DFT results

Task: estimate the DFT-r2SCAN result for Co₈NiIr (No. 156).
Answer: electronic density of states near the Fermi level (within about 0.2 eV) 0.725 states/eV per atom, degree of spin polarisation around E_F -51.18 % and largest local spin magnetic moment μ_spin 1.894 μ_B

Task: estimate the TASK result for CsHfCl₃ (No. 194) (remark: doubtful).
Answer: electronic density of states near the Fermi level (within about 0.2 eV) 0.374 states/eV per atom

Q: What does DFT-r2SCAN give for ordered Cd₀.₂Zn₀.₈Se (No. 139) (lattice parameters set to PbZn₄Se₅ values)?
A: The electronic density of states near the Fermi level (within about 0.2 eV) is 0.305 states/eV per atom.

Q: What does DFT-PBEsol give for ZrTiSi (No. 189)?
A: The electronic density of states near the Fermi level (within about 0.2 eV) is 0.672 states/eV per atom, the modulus of rigidity (Hill average) is 88.31 GPa, the Hill-averaged Young's modulus is 220.6 GPa, the elastic tensor component C11 is 266.2 GPa, the elastic tensor component C12 is 76.79 GPa and the elastic tensor component C13 is 108.7 GPa.

Task: estimate the GFN1-xTB (tight binding) result for NbWMoSe₆ (No. 8) ((010) biaxial strain, ε = -3%).
Answer: electronic density of states near the Fermi level (within about 0.2 eV) 0.783 states/eV per atom

Task: estimate the DFT (LDA) result for sulfur (No. 139).
Answer: electronic density of states near the Fermi level (within about 0.2 eV) 0.300 states/eV per atom and Fermi-surface average of v_F 9.420 10⁵ m/s

Q: What does DFT-PBEsol give for Co3Ir2Si5 (C2/m) (+1.6% uniaxial strain along [100])?
A: The electronic density of states near the Fermi level (within about 0.2 eV) is 0.516 states/eV per atom, the energy difference ΔE with respect to the unstrained lattice is 1.271 meV atom⁻¹ and the σ_uniaxial (tensile > 0) is 2.122 GPa.

Q: What does DFT-r2SCAN give for FeRhPtNi (Pmmm)?
A: The electronic density of states near the Fermi level (within about 0.2 eV) is 0.490 states/eV per atom, the Fermi-surface average of v_F is 4.711 10⁵ m/s, the degree of spin polarisation around E_F is -22.80 % and the largest local spin magnetic moment μ_spin is 3.363 μ_B.

Task: estimate the DFT-PBEsol result for Co₅Au (No. 65) (lattice parameters set to Pd₅Au values).
Answer: electronic density of states near the Fermi level (within about 0.2 eV) 1.388 states/eV per atom, degree of spin polarisation around E_F -76.91 % and largest local spin magnetic moment μ_spin 1.938 μ_B

Q: What does SCAN give for Ru₃PtNi₂ (No. 65)?
A: The electronic density of states near the Fermi level (within about 0.2 eV) is 1.495 states/eV per atom.

Q: What does v2-sregTM give for NbV₅C₄ (No. 83)?
A: The electronic density of states near the Fermi level (within about 0.2 eV) is 0.521 states/eV per atom.

Task: estimate the DFT-r2SCAN result for Sn₄HgSeTe₄ (No. 107) ([110], [001] shear strain component = +4.5%).
Answer: electronic density of states near the Fermi level (within about 0.2 eV) 0.256 states/eV per atom, energy difference ΔE with respect to the unstrained lattice -2.617 meV atom⁻¹ and shear stress σ_s 0.148 GPa